Simulation summary

The reaction 1/2 Cl2(g) → Cl(surface) on GaN(10-10) surface carrying 4.1 adsorbed chlorine atoms per nm², with no adsorbates beforehand (0.99 nm² cell) was studied in (RPA+rSE)@PBEsol//r2SCAN+rVV10 (remark: not checked against measurements), where its coverage-averaged reaction energy, 0 → this coverage equals -1.51 eV. The reaction HI(g) → I(surface) + 1/2 H2(g) on initially clean Ge(100)-p(2×2) with buckled dimers after adsorption of 6.3 I atoms per nm² (1.28 nm² cell) was studied in r2SCAN+rVV10 (remark: this method missed its lab check on metals), where its coverage-averaged reaction energy, 0 → this coverage equals -1.55 eV. The reaction H(g) → H(surface) on monolayer MoS2 with 2.9 H per nm² adsorbed (1.40 nm² cell) was studied in rev-vdW-DF2//r2SCAN+rVV10 (remark: not checked against measurements; a rebuilt layer, which a real surface needn't reach), where its coverage-averaged reaction energy, 0 → this coverage equals -1.35 eV. The reaction O(surface) + 2 HF(g) → 2 F(surface) + H2O(g) on initially bare tetragonal SrTiO3(001), TiO2-ended, after replacing 5.0 O per nm² by 2 F each (1.21 nm² cell) was studied in HSE06//r2SCAN+rVV10 (remark: not checked against measurements; a rebuilt layer, which a real surface needn't reach; the slab may be too thin), where its coverage-averaged reaction energy, 0 → this coverage equals -2.29 eV and its ΔE_r averaged over the coverage interval starting at 2.5 nm⁻² and ending at this coverage equals -2.21 eV. The reaction OH(surface) + 1/2 Br2(g) → Br(surface) + 1/2 O2(g) + 1/2 H2(g) on hydroxylated MgO(111), with 13.1 bridging OH per nm², after replacing 1.1 OH per nm² by Br (0.92 nm² cell) was studied in rev-vdW-DF2//r2SCAN+rVV10 (remark: not checked against measurements), where its coverage-averaged reaction energy, 0 → this coverage equals 1.61 eV. Within r2SCAN+rVV10, the reaction H2O(g) → O(surface) + H2(g) on diamond(111), with one H on each top C atom, after adsorbing 1.1 O per nm² (0.88 nm² cell) (remark: this method missed its lab check on metals) is found to have a coverage-averaged reaction energy, 0 → this coverage of 0.83 eV. The reaction N(surface) + 1/2 O2(g) → O(surface) + 1/2 N2(g) on initially bare ZrN(100), after replacing 7.2 N per nm² by O (0.84 nm² cell) was studied in rev-vdW-DF2//r2SCAN+rVV10 (remark: not checked against measurements), where its coverage-averaged reaction energy, 0 → this coverage equals -1.65 eV. Within RPBE//r2SCAN+rVV10, the reaction H(surface) + 1/2 I2(g) → I(surface) + 1/2 H2(g) on 4H-SiC(0001), with one H on each top Si atom, after replacing 9.2 H per nm² by I (0.98 nm² cell) (remark: r2SCAN+rVV10 missed its lab check on metals; a rebuilt layer, which a real surface needn't reach; on the hexagonally stacked one of this polytype's two terraces) is found to have a coverage-averaged reaction energy, 0 → this coverage of 0.48 eV. Within r2SCAN+rVV10, the reaction HF(g) → HF(surface, split or whole) on rearranged form of amorphous Si3N4 with F and NH, after adsorbing 6.9 HF per nm² (1.16 nm² cell) (remark: not checked against measurements; a rebuilt layer, which a real surface needn't reach; its edge-sharing tetrahedra may be unusually reactive; one patch of a glass that a learned potential made) is found to have a coverage-averaged reaction energy, 0 → this coverage of -1.92 eV and a ΔE_r averaged over the coverage interval starting at 5.2 nm⁻² and ending at this coverage of -1.52 eV. Within HSE06//r2SCAN+rVV10, the reaction 1/2 O2(g) → O(surface) on initially bare Si0.5Ge0.5(100), with buckled dimers (p(2×2)), after adsorbing 13.1 O per nm² (1.23 nm² cell) (remark: r2SCAN+rVV10 missed its lab check on metals; a rebuilt layer, which a real surface needn't reach; one random arrangement of the alloy) is found to have a coverage-averaged reaction energy, 0 → this coverage of -4.02 eV and a ΔE_r averaged over the coverage interval starting at 9.8 nm⁻² and ending at this coverage of -4.04 eV. Within r2SCAN+rVV10, the reaction N(g) → N(surface) on clean W(110) surface after uptake of 3.5 N atoms/nm² (0.85 nm² cell) (remark: this method missed its lab check) is found to have a coverage-averaged reaction energy, 0 → this coverage of -7.07 eV. Within r2SCAN+rVV10, the reaction Cl(g) → Cl(surface) on initially bare Ru(10-10), after adsorbing 8.7 Cl per nm² (0.92 nm² cell) (remark: this method missed its lab check; r2SCAN+rVV10's magnetism here may be an artefact) is found to have a coverage-averaged reaction energy, 0 → this coverage of -3.91 eV. The reaction 1/2 O2(g) → O(surface) on clean Pd(111) surface after uptake of 1.3 O atoms/nm² (0.79 nm² cell) was studied in rev-vdW-DF2//r2SCAN+rVV10 (remark: r2SCAN+rVV10 missed its lab check; its electronic state is in doubt; r2SCAN+rVV10's magnetism here may be an artefact), where its coverage-averaged reaction energy, 0 → this coverage equals -1.40 eV. Within rev-vdW-DF2//r2SCAN+rVV10, the reaction H2S(g) → S(surface) + H2(g) on rearranged form of bare C54-TiSi2(001), after adsorbing 7.7 S per nm² (1.57 nm² cell) (remark: not checked against measurements; a rebuilt layer, which a real surface needn't reach) is found to have a coverage-averaged reaction energy, 0 → this coverage of -1.73 eV. The reaction F(g) → F(surface) on clean Rh(100) surface after uptake of 3.5 F atoms/nm² (1.15 nm² cell) was studied in rev-vdW-DF2//r2SCAN+rVV10 (remark: r2SCAN+rVV10 missed its lab check), where its coverage-averaged reaction energy, 0 → this coverage equals -4.02 eV. The reaction 1/2 O2(g) → O(surface) on clean Ta(110) surface after uptake of 19.6 O atoms/nm² (0.92 nm² cell) was studied in rev-vdW-DF2//r2SCAN+rVV10 (remark: r2SCAN+rVV10 missed its lab check; a rebuilt layer, which a real surface needn't reach), where its coverage-averaged reaction energy, 0 → this coverage equals -4.62 eV and its ΔE_r averaged over the coverage interval starting at 13.0 nm⁻² and ending at this coverage equals -4.47 eV. The reaction Cl(g) → Cl(surface) on In0.5Ga0.5As(110) surface carrying 16.5 adsorbed chlorine atoms per nm², with no adsorbates beforehand (1.46 nm² cell) was studied in rev-vdW-DF2//r2SCAN+rVV10 (remark: r2SCAN+rVV10 missed its lab check on metals; a rebuilt layer, which a real surface needn't reach; the alloy is an ordered stand-in), where its coverage-averaged reaction energy, 0 → this coverage equals -2.86 eV. Within HSE06//r2SCAN+rVV10, the reaction HBr(g) → HBr(surface, split or whole) on originally bare (1-102) face of alpha-Al2O3 after uptake of 8.2 HBr molecules per square nanometer (1.22 nm² cell) (remark: not checked against measurements; a rebuilt layer, which a real surface needn't reach) is found to have a coverage-averaged reaction energy, 0 → this coverage of -1.17 eV and a ΔE_r averaged over the coverage interval starting at 6.6 nm⁻² and ending at this coverage of -0.29 eV. The reaction HI(g) → I(surface) + 1/2 H2(g) on InP(110) surface carrying 10.9 adsorbed iodine atoms per nm², with no adsorbates beforehand (1.47 nm² cell) was studied in RPBE//r2SCAN+rVV10 (remark: r2SCAN+rVV10 missed its lab check on metals; a rebuilt layer, which a real surface needn't reach), where its coverage-averaged reaction energy, 0 → this coverage equals -0.44 eV. Within RPBE//r2SCAN+rVV10, the reaction N(surface) + 3 HF(g) → 3 F(surface) + NH3(g) on initially bare NbN(100), after replacing 5.2 N per nm² by 3 F each (0.78 nm² cell) (remark: not checked against measurements; a rebuilt layer, which a real surface needn't reach; the slab may be too thin) is found to have a coverage-averaged reaction energy, 0 → this coverage of -2.50 eV and a ΔE_r averaged over the coverage interval starting at 2.6 nm⁻² and ending at this coverage of -2.03 eV. Within RPBE//r2SCAN+rVV10, the reaction 1/2 O2(g) → O(surface) on clean Ag(100) surface after uptake of 9.0 O atoms/nm² (1.33 nm² cell) (remark: r2SCAN+rVV10 missed its lab check; a rebuilt layer, which a real surface needn't reach) is found to have a coverage-averaged reaction energy, 0 → this coverage of -0.18 eV and a ΔE_r averaged over the coverage interval starting at 6.0 nm⁻² and ending at this coverage of -0.23 eV. The reaction O(surface) + 2 HF(g) → 2 F(surface) + H2O(g) on F-substituted rutile GeO2(110) (initially bare, 0.9 O/nm² replaced, 2 F per O) (1.07 nm² cell) was studied in RPBE//r2SCAN+rVV10 (remark: not checked against measurements; sensitive to the slab's thickness), where its coverage-averaged reaction energy, 0 → this coverage equals -1.01 eV. Within rev-vdW-DF2//r2SCAN+rVV10, the reaction HCl(g) → HCl(surface, split or whole) on GaAs(110) slab with 0.7 HCl per nm² adsorbed on its originally bare surface (1.35 nm² cell) (remark: r2SCAN+rVV10 missed its lab check on metals) is found to have a coverage-averaged reaction energy, 0 → this coverage of -1.12 eV. Within rev-vdW-DF2//r2SCAN+rVV10, the reaction NH3(g) → N(surface) + 3/2 H2(g) on clean Nb(110) surface after uptake of 3.3 N atoms/nm² (0.92 nm² cell) (remark: r2SCAN+rVV10 missed its lab check) is found to have a coverage-averaged reaction energy, 0 → this coverage of -1.98 eV.